Simulation summary

r2SCAN meta-GGA predicts that tetragonal ThCuAsO (P4/nmm) has an electrons per atom (filled shells, As 4s) of 1.5, a band centre from the Fermi level (filled shells, As 4s) of -11.76 eV, an electrons per atom (filled shells, As 4p) of 4.0, a band centre from the Fermi level (filled shells, As 4p) of -3.62 eV, an electrons per atom (filled shells, O 2p) of 4.6 and a band centre from the Fermi level (filled shells, O 2p) of -5.78 eV.
r2SCAN meta-GGA predicts that triclinic Ca₂AgIrO₆ (P1) has a mean Bader basin volume (Ag) of 15.6 Å³, a mean Bader basin volume (Ca) of 12.0 Å³, a mean Bader basin volume (Ir) of 10.7 Å³ and a mean Bader basin volume (O) of 13.2 Å³.
r2SCAN meta-GGA predicts that antiperovskite Ti₃AlN has a shear modulus of 30.1 GPa, a Young's modulus of 85.2 GPa, a Poisson ratio of 0.42, a density of 4.41 g/cm³, a hydrostatic bulk modulus of 174 GPa and a universal anisotropy index of 3.4.
r2SCAN meta-GGA gives tetragonal ScMnFeB₂ (I4̄m2) (remark: metallic, and in good metals electrons carry most of the heat) a bulk over shear modulus of 1.65, a longitudinal sound speed of 7.82 km/s, a transverse sound speed of 4.53 km/s, a mean sound speed of 5.03 km/s, a Debye temperature of 680 K and a minimum lattice thermal conductivity of 1.9 W/(m K).
r2SCAN+U predicts that Cs4NpO5 (I4) has a largest spin moment within a sphere of 1.01 μB.
r2SCAN+U gives NiMn2O6 (P-31m) a resistivity times mean free path along worst axis of 56.1 ×10⁻¹⁶ Ω m² and a spin polarisation of current of 100 %.
r2SCAN meta-GGA gives YMg5Rh2 (Immm) a nearest neighbours (Mg–Rh) of 2.63 Å and a nearest neighbours (Y–Rh) of 2.97 Å.
r2SCAN meta-GGA predicts that La3Sn2Ge2 (Immm) has a plasma frequency of 2.57 eV, a rms Fermi velocity of 3.96 ×10⁵ m/s, a resistivity times mean free path of 32.1 ×10⁻¹⁶ Ω m², a lowest plasma frequency of 1.84 eV, a highest plasma frequency of 3.36 eV and a resistivity times mean free path along best axis of 18.9 ×10⁻¹⁶ Ω m².
r2SCAN meta-GGA gives hexagonal ScMn₃Ge₂ (P6₃/mmc) a log moment slope with log volume of 0.66 and a hydrostatic bulk modulus of 84.1 GPa.
r2SCAN meta-GGA predicts that Y2Pd21Si6 (Fm-3m) has an absorption of a small sphere in water (400 to 700 nm) of 18 μm²/μm³ and an absorption of a small sphere in water (700 to 1350 nm) of 4.5 μm²/μm³.
r2SCAN meta-GGA predicts that trigonal Y₉In₃C₂ (P3̄m1) has a permittivity at 633 nm (ε1) of 4.5 and a permittivity at 633 nm (ε2) of 17.
r2SCAN meta-GGA gives tetragonal MnPd₅Ge (P4/mmm) (remark: metallic, and in good metals electrons carry most of the heat) a bulk over shear modulus of 2.73, a longitudinal sound speed of 4.82 km/s, a transverse sound speed of 2.39 km/s, a mean sound speed of 2.69 km/s, a Debye temperature of 321 K and a minimum lattice thermal conductivity of 0.86 W/(m K).
r2SCAN meta-GGA predicts that Zr4InN2 (Cmcm) has a colour CIELAB (L*) of 75, a colour CIELAB (a*) of 1, a colour CIELAB (b*) of 2 and a colour CIELAB (C*) of 2.
r2SCAN meta-GGA gives tetragonal Sr₂MgPd₃Sb₄ (P4̄m2) a states at the Fermi level per eV per atom of its element (Sr 4d) of 0.20, a states at the Fermi level per eV per atom of its element (Pd 4d) of 0.32, a states at the Fermi level per eV per atom of its element (Sb 5s) of 0.038 and a states at the Fermi level per eV per atom of its element (Sb 5p) of 0.45.
r2SCAN+U predicts that monoclinic Pu(TeO₃)₂ (P2₁/c) has a sizes of spin moments (with spin-orbit coupling, Pu) of 3.40 μB and a net spin moment (with spin-orbit coupling) of 3.84 μB per formula unit.
r2SCAN meta-GGA gives tetragonal TiRh₄Al₃ (P4/mmm) an interband ε2 (0.5 eV) of 25, an interband ε2 (0.75 eV) of 16, an interband ε2 (1 eV) of 19, an interband ε2 (1.25 eV) of 17, an interband ε2 (1.5 eV) of 9.9 and an interband ε2 (2 eV) of 12.